Formula; Space group; Case; Method; Result; experiment
orthorhombic Sr2Lu2O5; Cmc21, no. 36; -; r2SCAN; "density 7.46 g/cm3; energy above the lowest-energy combination of other phases 55 meV atom⁻¹; cohesive energy 6.37 eV/atom"; -
monoclinic Ti2Zn3Si; P2/m, no. 10; -; r2SCAN; "density 5.90 g/cm3; energy above the lowest-energy combination of other phases 200 meV atom⁻¹; cohesive energy 3.31 eV/atom; total density of states (TDOS) at EF 0.58 per eV per atom"; -
TbMo2Fe10; Immm; -; r2SCAN; "density 8.51 g/cm3; energy above the lowest-energy combination of other phases 62 meV atom⁻¹; total density of states (TDOS) at EF 0.59 per eV per atom"; TbMo2Fe10 (ThMn12 type, I4/mmm): density 8.6411 g/cm³ (theoretical density from lattice constants)
monoclinic Fe2Ni2Ir; P2/m, no. 10; -; r2SCAN; "density 11.66 g/cm3; energy above the lowest-energy combination of other phases 46 meV atom⁻¹; cohesive energy 5.26 eV/atom; total density of states (TDOS) at EF 0.54 per eV per atom"; -
trigonal GeCF; P-3m1, no. 164; -; r²SCAN+rVV10; "density 4.46 g/cm3; cohesive energy 4.94 eV/atom"; -
monoclinic Nb3N4; C2/m, no. 12; -; r2SCAN; "density 6.81 g/cm3; energy above the lowest-energy combination of other phases 71 meV atom⁻¹; cohesive energy 6.64 eV/atom; total density of states (TDOS) at EF 0.39 per eV per atom"; -
tetragonal Th6Ir2O8H9; P4/m, no. 83; -; r²SCAN+rVV10; "density 10.97 g/cm3; energy above the lowest-energy combination of other phases 10 meV atom⁻¹; cohesive energy 6.18 eV/atom; total density of states (TDOS) at EF 0.10 per eV per atom"; -
SnIr2O6; Pmma; -; r²SCAN+rVV10; "density 10.04 g/cm3; energy above the lowest-energy combination of other phases 23 meV atom⁻¹; cohesive energy 5.26 eV/atom; total density of states (TDOS) at EF 0.33 per eV per atom"; -
V3CoNi2Si3; Amm2; -; PBEsol; "density 6.44 g/cm3; energy above the lowest-energy combination of other phases 42 meV atom⁻¹; total density of states (TDOS) at EF 0.75 per eV per atom"; -
tetragonal MgB2O4; P-42m, no. 111; -; r2SCAN; "density 3.15 g/cm3; cohesive energy 6.16 eV/atom"; -
monoclinic CoPd2ZrO6; Cm, no. 8; -; r²SCAN+U; density 6.64 g/cm3; -
tetragonal Nb2Tc; I4/mmm, no. 139; -; r2SCAN; "density 9.40 g/cm3; cohesive energy 6.67 eV/atom; total density of states (TDOS) at EF 0.423 per eV per atom"; -
tetragonal MnFe8; I4/mmm, no. 139; -; r2SCAN; "density 7.79 g/cm3; energy above the lowest-energy combination of other phases 47 meV atom⁻¹; cohesive energy 4.46 eV/atom; total density of states (TDOS) at EF 0.70 per eV per atom"; -
tetragonal CrMn2Pd; P4/mmm, no. 123; -; r2SCAN; "density 7.69 g/cm3; energy above the lowest-energy combination of other phases 36 meV atom⁻¹; cohesive energy 3.75 eV/atom; total density of states (TDOS) at EF 0.64 per eV per atom"; -
orthorhombic V4SiO6; Pnma, no. 62; -; r²SCAN+U; "density 5.05 g/cm3; energy above the lowest-energy combination of other phases 137 meV atom⁻¹"; -
triclinic SrInGaO4; P-1, no. 2; -; r2SCAN; "density 5.69 g/cm3; cohesive energy 4.91 eV/atom"; -
rhombohedral Ge2Se3; R-3m, no. 166; -; rev-vdW-DF2; "density 5.69 g/cm3; energy above the lowest-energy combination of other phases 23 meV atom⁻¹; total density of states (TDOS) at EF 0.48 per eV per atom"; -
monoclinic TiO(CO3); P21/c, no. 14; -; r²SCAN+rVV10; "density 3.20 g/cm3; cohesive energy 6.35 eV/atom"; -
orthorhombic Ti2VSiP5; Pmn21, no. 31; -; r²SCAN+rVV10; "density 4.44 g/cm3; energy above the lowest-energy combination of other phases 44 meV atom⁻¹; cohesive energy 4.96 eV/atom; total density of states (TDOS) at EF 0.17 per eV per atom"; -
V2MoO5; Cmcm; -; r²SCAN+U; density 4.82 g/cm3; -
orthorhombic RuIrTaSe6; Pmn21, no. 31; -; r²SCAN+rVV10; "density 8.16 g/cm3; energy above the lowest-energy combination of other phases 47 meV atom⁻¹; cohesive energy 4.95 eV/atom"; -
monoclinic SrGdMnFeO6; P21, no. 4; -; r²SCAN+U; "density 6.61 g/cm3; energy above the lowest-energy combination of other phases -3 meV atom⁻¹"; -
monoclinic Y4TiF16; P21, no. 4; -; r²SCAN+rVV10; "density 4.24 g/cm3; cohesive energy 6.03 eV/atom"; -
MnIrAl2; P4/mmm; -; r2SCAN; "density 9.21 g/cm3; energy above the lowest-energy combination of other phases 91 meV atom⁻¹; cohesive energy 5.04 eV/atom; total density of states (TDOS) at EF 0.34 per eV per atom"; -
orthorhombic V7Tc7Ni3Al4B14; Amm2, no. 38; -; r2SCAN; "density 7.06 g/cm3; energy above the lowest-energy combination of other phases 19 meV atom⁻¹; cohesive energy 6.14 eV/atom; total density of states (TDOS) at EF 0.46 per eV per atom"; -
rhombohedral CuP3; R3m, no. 160; spin-unpolarized; r²SCAN+rVV10; "density 3.73 g/cm3; cohesive energy 3.60 eV/atom; total density of states (TDOS) at EF 0.493 per eV per atom"; -
Ga3Br5; Pmmn; -; r²SCAN+rVV10; "density 4.10 g/cm3; energy above the lowest-energy combination of other phases 25 meV atom⁻¹; cohesive energy 2.82 eV/atom"; -
SrGaSn5; Cmc21; -; r2SCAN; "density 5.73 g/cm3; energy above the lowest-energy combination of other phases 89 meV atom⁻¹; cohesive energy 3.18 eV/atom; total density of states (TDOS) at EF 0.38 per eV per atom"; -
tetragonal CuCrZrS4; P4122, no. 91; -; r2SCAN; "density 4.23 g/cm3; energy above the lowest-energy combination of other phases -34 meV atom⁻¹; cohesive energy 4.81 eV/atom"; -
HfNi4As4; Pm; -; r²SCAN+rVV10; "density 9.08 g/cm3; energy above the lowest-energy combination of other phases 106 meV atom⁻¹; cohesive energy 4.71 eV/atom; total density of states (TDOS) at EF 0.54 per eV per atom"; -
hexagonal Ta4Fe3Co3Si2; P-6m2, no. 187; -; r2SCAN; "density 12.12 g/cm3; cohesive energy 6.16 eV/atom; total density of states (TDOS) at EF 0.691 per eV per atom"; -
monoclinic Ti3B2; C2/m, no. 12; -; r2SCAN; "density 4.57 g/cm3; energy above the lowest-energy combination of other phases 19 meV atom⁻¹; cohesive energy 5.98 eV/atom; total density of states (TDOS) at EF 0.50 per eV per atom"; -